{"formula": "clean (0001) surface of β-Si3N4", "case": "surface Si atom (bonded to 3 N, and to F of the adsorbate; 0.4 Å below the adsorbate-free surface's top heavy atom) beside reacted BF3 (split into BF2 (on N and Si) and F (on Si)), coverage 0.67 per nm²", "xc": "r²SCAN on r²SCAN+rVV10 geometries", "remark": "the surface is metastable, as it has a lower form; other products may be lower", "net Bader charge of the silicon atom in the ground state [e]": 3.05, "Bader charge on Si in the core-hole state, including the charge of the hole [e]": 2.99}
{"formula": "bare Co(0001)", "case": "Si atom (in Cl3Si; bonded to 3 Cl, and to 3 Co of the surface) of the adsorbed product of the step SiCl4 → SiCl3* + Cl*, coverage 1.19 per nm²", "xc": "r²SCAN on r²SCAN+rVV10 geometries", "remark": "the product may have lower forms", "net Bader charge of the silicon atom in the ground state [e]": 1.88, "Bader charge on Si in the core-hole state, including the charge of the hole [e]": 1.12, "adsorbate's uptake of Bader electrons in response to core ionisation (overstates the charge transfer)": 1.09}
{"formula": "orthorhombic ZrSi2", "sg": "Cmcm, orthorhombic", "case": "C49 structure, axes c < a < b", "xc": "r2SCAN", "silicon (Si) Bader charge on the site next to 2 Si and 6 Zr [e]": -0.85, "Bader atomic charge on Zr, site with 10 Si neighbours [e]": 1.40, "silicon (Si) Bader charge on the site next to 4 Si and 4 Zr [e]": -0.55}
{"formula": "4H-SiC", "case": "Sc-F pair (Sc(Si)–F(i)), 4H polytype, charge -2, on the Si site with 4 C at 1.88 to 1.89 Å", "xc": "r2SCAN", "average partial charge from Bader analysis of 2 silicon atoms 3.1 Å away from the defect center [e]": 2.74, "average partial charge from Bader analysis of 2 carbon atoms 3.3 Å away from the defect center [e]": -2.71, "average partial charge from Bader analysis of 2 silicon atoms 3.4 Å away from the defect center [e]": 2.76}
{"formula": "dried amorphous SiO2, with strained, exposed Si and 1.4 free OH per nm²", "case": "surface Si atom (bonded to 4 O, and to N of the adsorbate; 1.0 Å below the adsorbate-free surface's top heavy atom) beside intact adsorbed Zr(NMe2)4, coverage 0.69 per nm²", "xc": "r²SCAN on r²SCAN+rVV10 geometries", "remark": "one small patch, and a learned potential made the glass; the surface is metastable, as it has a lower form", "net Bader charge of the silicon atom in the ground state [e]": 3.19, "Bader charge on Si in the core-hole state, including the charge of the hole [e]": 3.25}
{"formula": "MIM structure with a monoclinic HfO2(010) dielectric and TiN(001) electrodes", "case": "added Si atom (bonded to 1 O at 1.68 Å and 3 N at 1.78 to 1.88 Å; 0.5 Å outside the electrode's outer plane) at Si on Ti's site (0.5 Å outside the electrode's outer plane) in a stack", "xc": "r2SCAN", "remark": "one small model of the interface; the stack has a lower, rebuilt form", "ground-state net Bader charge on the silicon atom [e]": 3.11}
{"formula": "clean p(2×2)-reconstructed Si0.5Ge0.5(100) surface with asymmetric dimers", "case": "surface Si atom (bonded to 2 Si and Ge, and to Cl of the adsorbate; 0.7 Å below the adsorbate-free surface's top heavy atom) beside reacted AlMe2Cl (split into CH3AlCl (on Ge and Si) and CH3 (on Si)), coverage 0.82 per nm²", "xc": "r²SCAN on r²SCAN+rVV10 geometries", "remark": "one random arrangement of the alloy; other products may be lower", "net Bader charge of the silicon atom in the ground state [e]": 0.14, "Bader charge on Si in the core-hole state, including the charge of the hole [e]": -0.65}
{"formula": "Si(100)-(2×1), with one F on each dimer atom", "case": "surface Si atom (bonded to F and 3 Si, and to N of the adsorbate; 1.1 Å below the adsorbate-free surface's top heavy atom) beside intact adsorbed Ta(NMe2)5, coverage 0.85 per nm²", "xc": "r²SCAN on r²SCAN+rVV10 geometries", "remark": "at best metastable, as a reacted form is lower", "net Bader charge of the silicon atom in the ground state [e]": 1.22, "Bader charge on Si in the core-hole state, including the charge of the hole [e]": 0.13}